According to HSE06@PBE, ordered MoSe0.5Te1.5 (space group P-3m1, trigonal) (P-3m1 order with 5% unlike pairs) has a theoretical band-gap energy of 0.64 eV. At the r2SCAN meta-GGA level, Ni4Co2FeMn (space group P-4m2, tetragonal) shows a theoretical band-gap energy of 0.00 eV. At the SCAN level, CsNaSe (space group F-43m) shows a theoretical band-gap energy of 1.93 eV. At the PBE0@PBE level, ZnHg2Te3 (space group C2, monoclinic) (+1% uniaxial strain along [001]) shows a theoretical band-gap energy of 1.39 eV.